Within MACE-MPA-0 (machine-learned potential), Cd substituting for Al in zinc-blende AlAs (1 in 27) is found to have a substitutional energy of 1.21 eV.
a (1 0 0)-oriented In<sub>4</sub>AlAs<sub>5</sub> surface (I-4m2) (4.3 Å film) was studied in GGA-PBEsol, where its computed E<sub>gap</sub> equals 1.45 eV.